DFT results

According to r2SCAN0+SOC, rhombohedral ordered In₀.₂₅Ga₀.₇₅As₀.₅Sb₀.₅ (#160) (-1.5% (112̄0) biaxial strain) has a mean in-plane stress, positive in tension of -2.184 GPa.

At the HSE06 level, Cs2CuCl (Cmcm) (on the lattice of Cs2AgCl) shows a calculated band gap of 0.00 eV.

At the PBEsol level, rhombohedral LaPtCu₂ (#160) shows an elastic constant C13 of 65.68 GPa, an elastic constant C33 of 145.3 GPa, an elastic constant C44 of 26.29 GPa, a Poisson's ratio (Hill average) of 0.342, a longitudinal speed of sound in a polycrystal of 3.755 km/s and a transverse speed of sound in a polycrystal of 1.840 km/s.

At the HSE06+D3(BJ) level, ZrSn3S7Se (P3m1) (+3.38% shear strain between [11-20] and [1-100]) shows a calculated band gap of 1.13 eV.

According to HSE06+D3(BJ), trigonal ordered Hf₀.₅Zr₀.₅S₁.₅Te₀.₅ (#156) (+1.5% (0001) biaxial strain) has a density of states within about 0.2 eV of the Fermi level of 0.117 states/eV per atom, an energy relative to the unstrained cell of 4.828 meV/atom and a mean in-plane stress, positive in tension of 2.103 GPa.

According to MACE-MPA-0 (machine-learned potential), rhombohedral TaNb₃C₃ (#160) has a volume of 12.5 Å³/atom.

At the rVV10 level, monoclinic Ga₂Te₅ (#12) shows a bulk modulus of 23 GPa.

According to r²SCAN, cubic ScNiSn (#216) has a formation energy of -0.66 eV/atom.

At the r²SCAN level, monoclinic ordered RuAl₂.₂₅In₀.₇₅ (#10) shows a density of 5.624 g/cm³, a mean distance to the nearest neighbour of 2.512 Å, a lattice constant a of 6.743 Å, a lattice constant b of 6.352 Å, a lattice constant c of 6.837 Å and a β of the conventional cell of 91.27 °.

According to MACE-MPA-0 (machine-learned potential), triclinic TaAs₂ (#2) has a highest zone-centre vibration of the computed cell of 261.5 cm⁻¹.

At the r²SCAN level, Fe3Co4Ge (P4/mmm) (at 2 GPa) shows a density of states within about 0.2 eV of the Fermi level of 0.273 states/eV per atom, a spin polarisation near the Fermi level of 12.70 % and a largest spin moment on one atom of 3.151 μB.

At the PBEsol level, trigonal Dy₂CN₂O₂ (#164) shows a net magnetic moment of 1.43 μB/atom.

According to G0W0+BSE, tetragonal BeS (#136) has a refractive index at 589 nm with excitons of 2.290.

At the HISS level, monoclinic Cu₂ZnSnS₂Se₂ (#5) shows a calculated band gap of 1.55 eV.

At the PBEsol level, Na2YInI6 (R3) shows a shear modulus (Hill average) of 4.59 GPa, a Young's modulus (Hill average) of 12.43 GPa, an elastic constant C11 of 19.08 GPa, an elastic constant C12 of 10.93 GPa, an elastic constant C13 of 11.82 GPa and an elastic constant C33 of 19.92 GPa.

At the optB88-vdW level, trigonal Ca₂SCl₂ (#164) shows a calculated band gap of 3.78 eV.

According to HSE06, monoclinic Pb₅Si₃ (#8) has a calculated band gap of 0.00 eV.

According to r²SCAN, rhombohedral TiFe₃CoAu (#160) (remark: doubtful) has a density of 9.851 g/cm³, a mean distance to the nearest neighbour of 2.530 Å, a lattice constant a of 4.832 Å, a lattice constant c of 11.79 Å, a mean distance from Co to its 6 nearest neighbours of 2.409 Å and a mean distance from Fe to its 6 nearest neighbours of 2.414 Å.

According to HSE06, orthorhombic TiTaRuAl₃ (#38) (remark: without LO-TO splitting) has a highest zone-center phonon frequency of 375 cm-1.

At the SCAN level, AuHg2AlS4 (I-42m) (remark: doubtful: it includes the strain energy of another functional's geometry) shows a formation energy of -0.44 eV/atom.

At the r2SCAN+rVV10 level, monoclinic ordered Ta₂CSeTe₀.₅S₀.₅ (#8) shows a density of states within about 0.4 eV of the Fermi level of 0.205 states/eV per atom and an energy of mixing from Ta2CSeTe and Ta2CSeS in the P3m1 structure of 0.114 meV/atom.

According to PBEsol, orthorhombic Mg₃Hf₂TiIr₃Al₃ (#44) (+0.75% (001) biaxial strain) (remark: doubtful) has a mean electronic relative permittivity of 19.30 and a long-wavelength refractive index (mean over directions) of 4.393.

According to PBEsol, orthorhombic LaBi₂ (#62) has a bulk modulus of 55 GPa.

According to GAM, cubic Hg₃PbSe₄ (#215) has a mean electron effective mass of 0.48 m_e.